DFT results

freestanding ZrO2 membrane with (111) faces and 6 cation layers, derived from the polar oIII polymorph (Pca2_1), P ∥ c, 1 × (OH⁻ at +P, H⁺ at −P), 2 La_Zr + 1 V_O per 46 Å² cell, dopants in the +P surface cation layer by r2SCAN on r2SCAN+rVV10 geometries (remark: the same calculation in r2SCAN+rVV10 missed its lab check; the doped film is only metastable with the dopants in the middle) -> dopant segregation energy (mid-film reference, negative when segregation is favored) -1.382 eV per La